Relaxed structures from a DFT study of Pd on Si's site at the 90° Shockley partial in Si (Fd-3m)

They can include metastable forms and reference structures, such as a clean host or a free molecule. Learned potentials proposed many of the starting structures, and made any amorphous part.

The defect in the dipole's cell (PdSi575), relaxed in r2SCAN:
576
Lattice="18.8433 -18.9121 -0.0004 21.0148 18.9121 -0.0003 0 0 15.3992" pbc="T T T"
Si 16.512 -15.378 0.036
Si 16.434 -13.012 0.015
Si 23.079 -12.995 0.039
Si 18.653 -12.219 0.02
Si 25.251 -12.163 0.04
Si 11.923 -9.867 0.006
Si 25.219 -9.831 0
Si 7.476 -6.656 0.037
Si 9.706 -5.788 0.033
Si 35.465 0.344 0.011
Si 35.299 2.722 0.015
Si 30.699 3.287 0.01
Si 32.938 6.636 0.007
Si 15.196 9.836 0
Si 28.493 9.856 0.018
Si 21.754 12.208 0.029
Si 17.34 12.989 0.035
Si 23.969 12.997 0.035
Si 21.003 -16.155 0.076
Si 9.697 -3.371 0.057
Si 5.067 -2.748 0.091
Si 37.812 -0.409 0.064
Si 8.647 2.899 0.124
Si 4.336 3.565 0.088
Si 15.164 12.169 0.053
Si 17.247 15.337 0.075
Si 23.871 15.357 0.07
Si 19.412 16.162 0.061
Si 31.744 -2.889 0.169
Si 4.737 -0.393 0.242
Si 2.478 0.401 0.161
Si 9.094 0.621 0.523
Si 30.982 -0.703 0.593
Si 11.362 0.631 1.424
Si 28.854 -0.705 1.632
Si 15.744 -0.395 1.702
Si 13.149 -3.475 1.821
Si 15.449 -2.742 1.826
Si 22.352 -0.388 1.823
Si 18.006 0.394 1.775
Si 24.583 0.415 1.815
Si 18.283 2.744 1.832
Si 11.775 2.913 1.787
Si 20.52 3.547 1.849
Si 13.99 3.599 1.812
Si 13.081 -13.032 1.94
Si 15.307 -12.22 1.937
Si 21.93 -9.862 1.921
Si 15.288 -9.847 1.911
Si 28.517 -9.8 1.885
Si 17.519 -9.062 1.91
Si 24.125 -9.061 1.921
Si 10.813 -9.035 1.935
Si 30.734 -6.801 1.901
Si 17.553 -6.698 1.877
Si 24.134 -6.725 1.892
Si 10.827 -6.626 1.944
Si 26.334 -5.972 1.883
Si 13.084 -5.857 1.87
Si 19.785 -5.907 1.88
Si 26.359 -3.648 1.869
Si 19.888 -3.547 1.85
Si 28.557 -2.99 1.873
Si 22.12 -2.742 1.858
Si 24.944 2.755 1.864
Si 27.241 3.502 1.879
Si 14.051 5.938 1.856
Si 20.63 5.906 1.879
Si 27.326 5.873 1.899
Si 29.595 6.603 1.928
Si 16.257 6.704 1.878
Si 22.863 6.698 1.888
Si 9.684 6.797 1.871
Si 16.279 9.048 1.919
Si 29.612 9.018 1.935
Si 22.898 9.061 1.918
Si 11.903 9.799 1.892
Si 18.477 9.848 1.919
Si 25.129 9.847 1.926
Si 17.664 -16.156 1.968
Si 19.868 -15.363 1.984
Si 19.77 -13.007 1.951
Si 21.969 -12.213 1.956
Si 32.907 -5.982 1.983
Si 6.319 -5.887 1.966
Si 6.248 -3.514 2.001
Si 34.97 -2.765 1.996
Si 8.468 -2.648 2.016
Si 1.355 -0.405 2.045
Si 38.925 0.389 1.998
Si 31.933 2.653 1.988
Si 5.439 2.768 2.021
Si 34.158 3.507 1.954
Si 7.567 3.661 2.036
Si 7.506 5.992 1.971
Si 18.44 12.201 1.953
Si 25.108 12.217 1.954
Si 20.634 13.005 1.954
Si 20.528 15.363 1.984
Si 22.725 16.152 1.995
Si 32.843 -3.65 2.067
Si 34.522 -0.429 2.057
Si 5.813 0.423 2.184
Si 32.234 0.312 2.296
Si 8.091 -0.31 2.38
Si 12.378 -0.302 3.421
Si 27.975 0.302 3.582
Si 14.672 0.408 3.604
Si 12.027 -2.645 3.737
Si 19.062 -0.401 3.722
Si 25.699 -0.406 3.688
Si 14.995 2.753 3.732
Si 10.773 3.761 3.739
Si 18.632 -9.847 3.84
Si 14.166 -9.052 3.833
Si 20.846 -9.055 3.842
Si 27.418 -9.057 3.815
Si 14.196 -6.67 3.801
Si 20.875 -6.696 3.812
Si 27.417 -6.74 3.809
Si 29.639 -6.067 3.817
Si 16.45 -5.905 3.798
Si 23.088 -5.896 3.814
Si 29.633 -3.766 3.803
Si 16.547 -3.541 3.761
Si 23.181 -3.539 3.79
Si 18.807 -2.753 3.773
Si 25.398 -2.754 3.785
Si 21.306 0.409 3.751
Si 28.379 2.651 3.777
Si 21.597 2.759 3.779
Si 17.218 3.54 3.761
Si 23.856 3.554 3.792
Si 17.321 5.897 3.8
Si 23.966 5.915 3.814
Si 10.779 6.065 3.785
Si 12.998 6.74 3.789
Si 19.538 6.694 3.807
Si 26.22 6.685 3.825
Si 13.002 9.059 3.818
Si 19.571 9.052 3.838
Si 26.253 9.062 3.85
Si 21.785 9.849 3.845
Si 20.998 -16.155 3.915
Si 16.543 -15.356 3.893
Si 16.448 -12.995 3.867
Si 23.078 -12.996 3.886
Si 18.664 -12.208 3.871
Si 25.251 -12.163 3.89
Si 11.927 -9.855 3.859
Si 25.22 -9.831 3.85
Si 7.478 -6.659 3.882
Si 9.707 -5.789 3.881
Si 9.698 -3.372 3.905
Si 5.067 -2.745 3.933
Si 35.343 2.755 3.89
Si 30.717 3.371 3.894
Si 4.333 3.564 3.932
Si 30.712 5.788 3.873
Si 32.944 6.656 3.865
Si 15.197 9.838 3.85
Si 28.497 9.851 3.862
Si 15.165 12.172 3.9
Si 21.754 12.21 3.872
Si 17.338 13.001 3.879
Si 23.968 12.999 3.881
Si 17.236 15.355 3.913
Si 23.872 15.359 3.912
Si 19.413 16.161 3.915
Si 31.758 -2.881 4
Si 37.906 -0.397 3.959
Si 2.464 0.399 3.97
Si 35.63 0.392 3.962
Si 8.647 2.899 3.974
Si 4.728 -0.391 4.068
Si 31.31 -0.6 4.38
Si 9.095 0.622 4.371
Si 11.361 0.632 5.274
Si 29.071 -0.62 5.39
Si 15.742 -0.395 5.561
Si 18.004 0.395 5.642
Si 24.669 0.403 5.638
Si 11.774 2.914 5.639
Si 28.52 -9.796 5.737
Si 17.558 -6.691 5.729
Si 24.164 -6.694 5.742
Si 13.085 -5.853 5.721
Si 19.791 -5.901 5.733
Si 26.37 -5.926 5.731
Si 26.432 -3.589 5.709
Si 13.149 -3.472 5.673
Si 19.896 -3.542 5.704
Si 28.648 -2.903 5.707
Si 15.449 -2.74 5.679
Si 22.131 -2.737 5.712
Si 22.409 -0.388 5.661
Si 18.281 2.745 5.686
Si 24.971 2.75 5.706
Si 20.517 3.547 5.705
Si 27.273 3.486 5.71
Si 13.988 3.601 5.666
Si 14.05 5.941 5.712
Si 20.629 5.905 5.73
Si 27.337 5.866 5.741
Si 16.256 6.709 5.73
Si 22.861 6.701 5.741
Si 9.685 6.801 5.722
Si 11.904 9.812 5.742
Si 17.7 -16.139 5.821
Si 19.895 -15.347 5.835
Si 13.092 -13.013 5.793
Si 19.788 -12.991 5.801
Si 15.32 -12.207 5.789
Si 21.985 -12.197 5.806
Si 15.295 -9.837 5.763
Si 21.947 -9.843 5.771
Si 17.526 -9.054 5.761
Si 10.815 -9.024 5.787
Si 24.143 -9.037 5.771
Si 30.739 -6.785 5.751
Si 10.828 -6.619 5.795
Si 32.916 -5.971 5.833
Si 6.318 -5.881 5.809
Si 6.246 -3.509 5.845
Si 34.99 -2.76 5.85
Si 31.964 2.659 5.849
Si 34.183 3.529 5.812
Si 7.506 5.993 5.821
Si 29.596 6.633 5.787
Si 29.61 9.037 5.791
Si 16.279 9.054 5.771
Si 22.897 9.064 5.767
Si 18.478 9.851 5.765
Si 25.128 9.851 5.777
Si 18.445 12.204 5.794
Si 25.107 12.222 5.802
Si 20.642 13 5.802
Si 20.542 15.356 5.828
Si 22.738 16.151 5.841
Si 32.854 -3.637 5.909
Si 8.467 -2.646 5.863
Si 1.426 -0.399 5.896
Si 34.623 -0.41 5.949
Si 39.041 0.415 5.851
Si 5.435 2.769 5.868
Si 7.564 3.662 5.884
Si 5.801 0.422 6.023
Si 8.082 -0.309 6.222
Si 32.347 0.325 6.245
Si 12.369 -0.302 7.271
Si 28.1 0.32 7.402
Si 25.795 -0.393 7.523
Si 14.661 0.408 7.454
Si 16.455 -5.898 7.648
Si 16.554 -3.536 7.612
Si 23.216 -3.524 7.636
Si 18.816 -2.749 7.625
Si 25.442 -2.733 7.63
Si 12.023 -2.644 7.587
Si 19.097 -0.399 7.572
Si 21.363 0.405 7.6
Si 28.413 2.67 7.625
Si 14.993 2.751 7.581
Si 21.612 2.758 7.626
Si 17.215 3.542 7.611
Si 23.873 3.544 7.636
Si 10.771 3.764 7.59
Si 17.321 5.899 7.649
Si 10.778 6.071 7.637
Si 12.996 6.754 7.642
Si 16.577 -15.335 7.743
Si 16.469 -12.977 7.717
Si 23.086 -12.986 7.738
Si 18.682 -12.193 7.721
Si 25.259 -12.151 7.74
Si 11.934 -9.841 7.71
Si 18.646 -9.834 7.69
Si 25.231 -9.817 7.701
Si 14.173 -9.042 7.684
Si 20.861 -9.042 7.692
Si 27.428 -9.038 7.665
Si 14.2 -6.662 7.651
Si 20.892 -6.684 7.661
Si 27.436 -6.717 7.66
Si 7.471 -6.642 7.73
Si 29.654 -6.031 7.667
Si 23.108 -5.88 7.664
Si 9.705 -5.783 7.73
Si 29.667 -3.724 7.656
Si 35.385 2.776 7.734
Si 30.747 3.396 7.741
Si 30.725 5.812 7.721
Si 23.97 5.908 7.661
Si 19.538 6.696 7.655
Si 26.223 6.677 7.669
Si 32.957 6.674 7.717
Si 12.999 9.078 7.673
Si 19.574 9.052 7.684
Si 26.254 9.06 7.697
Si 15.197 9.85 7.702
Si 21.787 9.85 7.695
Si 28.488 9.876 7.707
Si 21.758 12.209 7.723
Si 17.353 12.995 7.725
Si 23.972 12.999 7.732
Si 21.012 -16.148 7.769
Si 9.694 -3.367 7.755
Si 5.072 -2.747 7.784
Si 38.022 -0.389 7.786
Si 2.497 0.407 7.834
Si 35.803 0.432 7.764
Si 8.643 2.902 7.824
Si 4.344 3.573 7.784
Si 15.171 12.187 7.753
Si 17.264 15.344 7.752
Si 23.877 15.359 7.763
Si 19.438 16.159 7.758
Si 31.803 -2.872 7.867
Si 4.748 -0.39 7.926
Si 9.083 0.622 8.221
Si 31.408 -0.594 8.318
Si 11.352 0.63 9.123
Si 29.158 -0.582 9.272
Si 15.741 -0.394 9.401
Si 13.147 -3.469 9.521
Si 15.447 -2.739 9.526
Si 22.474 -0.385 9.518
Si 18.002 0.397 9.475
Si 24.77 0.396 9.502
Si 18.284 2.746 9.531
Si 11.771 2.911 9.488
Si 20.521 3.55 9.549
Si 13.986 3.598 9.513
Si 13.117 -12.992 9.64
Si 15.338 -12.19 9.638
Si 15.305 -9.823 9.612
Si 21.956 -9.835 9.622
Si 28.527 -9.778 9.589
Si 10.815 -9.014 9.634
Si 17.536 -9.044 9.61
Si 24.153 -9.025 9.622
Si 17.568 -6.682 9.578
Si 24.18 -6.68 9.593
Si 30.746 -6.739 9.613
Si 10.827 -6.612 9.644
Si 19.802 -5.893 9.581
Si 26.388 -5.904 9.582
Si 13.085 -5.849 9.57
Si 26.464 -3.566 9.563
Si 19.914 -3.534 9.551
Si 28.68 -2.856 9.561
Si 22.156 -2.73 9.559
Si 24.988 2.75 9.555
Si 27.283 3.482 9.558
Si 14.051 5.937 9.556
Si 20.63 5.909 9.578
Si 27.34 5.867 9.588
Si 16.256 6.708 9.578
Si 22.863 6.699 9.587
Si 29.583 6.675 9.61
Si 9.688 6.814 9.573
Si 16.28 9.052 9.618
Si 22.899 9.063 9.617
Si 29.603 9.066 9.628
Si 11.905 9.846 9.599
Si 18.483 9.841 9.612
Si 25.13 9.848 9.626
Si 18.454 12.19 9.639
Si 17.712 -16.137 9.675
Si 19.905 -15.342 9.689
Si 19.794 -12.986 9.654
Si 21.991 -12.189 9.657
Si 6.318 -5.883 9.666
Si 32.932 -5.948 9.694
Si 6.245 -3.51 9.702
Si 35.033 -2.757 9.679
Si 8.465 -2.646 9.717
Si 34.827 -0.385 9.699
Si 39.073 0.418 9.717
Si 32.013 2.703 9.683
Si 5.439 2.774 9.723
Si 34.222 3.554 9.658
Si 7.567 3.668 9.737
Si 7.511 6.002 9.672
Si 25.107 12.22 9.655
Si 20.647 12.997 9.652
Si 20.549 15.353 9.68
Si 22.743 16.152 9.694
Si 32.889 -3.608 9.787
Si 1.447 -0.396 9.755
Si 5.801 0.425 9.887
Si 32.634 0.408 10.021
Si 8.082 -0.309 10.08
Si 12.371 -0.302 11.119
Si 14.665 0.407 11.3
Si 12.023 -2.644 11.438
Si 19.083 -0.398 11.402
Si 25.891 -0.4 11.421
Si 28.276 0.308 11.367
Si 21.34 0.407 11.415
Si 14.994 2.751 11.429
Si 10.771 3.762 11.438
Si 18.644 -9.836 11.541
Si 14.174 -9.039 11.532
Si 20.859 -9.041 11.541
Si 27.445 -9.002 11.515
Si 14.2 -6.66 11.5
Si 20.894 -6.683 11.51
Si 27.468 -6.667 11.513
Si 16.454 -5.898 11.496
Si 23.112 -5.877 11.513
Si 29.685 -5.925 11.527
Si 29.724 -3.577 11.538
Si 16.552 -3.536 11.457
Si 23.227 -3.52 11.487
Si 18.813 -2.749 11.465
Si 25.462 -2.731 11.488
Si 28.423 2.681 11.479
Si 21.61 2.758 11.469
Si 17.217 3.541 11.458
Si 23.873 3.545 11.478
Si 30.709 3.495 11.517
Si 17.322 5.898 11.497
Si 23.97 5.909 11.508
Si 30.713 5.876 11.526
Si 10.779 6.067 11.483
Si 12.997 6.745 11.485
Si 19.538 6.697 11.506
Si 26.225 6.675 11.518
Si 13.002 9.066 11.511
Si 19.572 9.054 11.539
Si 26.255 9.057 11.547
Si 21.787 9.849 11.546
Si 21.011 -16.147 11.627
Si 16.576 -15.343 11.594
Si 16.465 -12.984 11.568
Si 23.091 -12.98 11.589
Si 18.679 -12.196 11.573
Si 25.265 -12.138 11.591
Si 11.936 -9.833 11.556
Si 25.246 -9.797 11.551
Si 7.473 -6.652 11.587
Si 9.705 -5.785 11.583
Si 9.694 -3.369 11.607
Si 5.068 -2.746 11.64
Si 38.046 -0.398 11.649
Si 35.833 0.4 11.633
Si 35.392 2.75 11.581
Si 4.344 3.576 11.638
Si 32.957 6.686 11.553
Si 15.199 9.841 11.55
Si 28.492 9.862 11.567
Si 15.172 12.176 11.605
Si 21.756 12.209 11.577
Si 17.36 12.972 11.567
Si 23.97 12.999 11.585
Si 17.274 15.312 11.586
Si 23.873 15.359 11.62
Si 19.441 16.149 11.611
Si 31.879 -2.706 11.734
Si 2.48 0.406 11.71
Si 8.645 2.9 11.675
Si 4.737 -0.39 11.79
Si 9.088 0.621 12.074
Si 32.381 -0.386 12.245
Si 11.357 0.631 12.974
Si 15.744 -0.395 13.249
Si 22.41 -0.388 13.332
Si 18.006 0.395 13.32
Si 24.674 0.398 13.3
Si 11.774 2.912 13.337
Si 28.52 -9.793 13.432
Si 30.734 -6.777 13.439
Si 17.555 -6.696 13.426
Si 24.175 -6.682 13.443
Si 13.084 -5.853 13.421
Si 19.789 -5.903 13.427
Si 26.383 -5.9 13.437
Si 26.459 -3.557 13.431
Si 13.148 -3.472 13.371
Si 19.897 -3.543 13.394
Si 15.449 -2.74 13.375
Si 22.133 -2.738 13.397
Si 34.569 -0.547 13.355
Si 18.283 2.745 13.379
Si 24.972 2.745 13.401
Si 31.9 2.704 13.381
Si 20.52 3.548 13.395
Si 27.273 3.477 13.411
Si 13.988 3.598 13.361
Si 14.051 5.937 13.405
Si 20.63 5.907 13.427
Si 27.336 5.859 13.439
Si 16.257 6.705 13.427
Si 22.863 6.699 13.436
Si 9.685 6.803 13.418
Si 11.901 9.817 13.431
Si 17.694 -16.147 13.533
Si 19.891 -15.35 13.543
Si 13.075 -13.037 13.476
Si 19.787 -12.993 13.505
Si 15.306 -12.223 13.484
Si 21.985 -12.195 13.507
Si 15.287 -9.847 13.46
Si 21.951 -9.84 13.47
Si 17.52 -9.061 13.459
Si 10.814 -9.026 13.487
Si 24.148 -9.028 13.471
Si 10.827 -6.62 13.495
Si 32.91 -5.977 13.539
Si 6.318 -5.885 13.518
Si 28.679 -2.837 13.476
Si 35.03 -2.842 13.519
Si 29.073 -0.518 13.468
Si 34.155 3.488 13.469
Si 7.507 5.995 13.52
Si 29.593 6.63 13.477
Si 16.28 9.049 13.468
Si 29.609 9.036 13.492
Si 22.898 9.062 13.467
Si 18.479 9.849 13.469
Si 25.129 9.847 13.475
Si 18.445 12.201 13.502
Si 25.107 12.218 13.505
Si 20.642 12.997 13.507
Si 20.538 15.352 13.539
Si 32.86 -3.645 13.62
Si 6.245 -3.512 13.554
Si 8.466 -2.647 13.568
Si 1.411 -0.402 13.633
Si 39.017 0.404 13.61
Si 5.438 2.77 13.574
Si 7.566 3.663 13.587
Si 22.733 16.15 13.551
Si 5.803 0.422 13.741
Si 8.084 -0.31 13.932
Pd 31.137 0.548 13.978
Si 12.375 -0.303 14.969
Si 14.669 0.407 15.149
Si 27.806 0.321 15.239
Si 14.194 -6.674 15.349
Si 16.449 -5.906 15.345
Si 16.549 -3.541 15.306
Si 23.174 -3.547 15.332
Si 18.811 -2.753 15.315
Si 25.386 -2.759 15.338
Si 12.026 -2.645 15.287
Si 19.079 -0.4 15.253
Si 25.584 -0.406 15.279
Si 21.335 0.406 15.268
Si 14.996 2.751 15.278
Si 21.604 2.757 15.319
Si 17.219 3.539 15.308
Si 23.865 3.545 15.327
Si 10.773 3.762 15.287
Si 17.322 5.896 15.347
Si 10.778 6.067 15.331
Si 12.996 6.745 15.334
Si 18.627 -9.856 15.389
Si 14.162 -9.059 15.381
Si 20.842 -9.061 15.389
Si 27.416 -9.06 15.362
Si 20.872 -6.703 15.358
Si 27.413 -6.744 15.36
Si 29.635 -6.087 15.368
Si 23.084 -5.901 15.36
Si 29.635 -3.793 15.382
Si 28.332 2.645 15.364
Si 30.708 5.754 15.395
Si 23.969 5.909 15.357
Si 19.538 6.696 15.356
Si 26.223 6.676 15.367
Si 12.998 9.066 15.359
Si 19.571 9.054 15.389
Si 26.254 9.057 15.396
Si 21.786 9.848 15.397
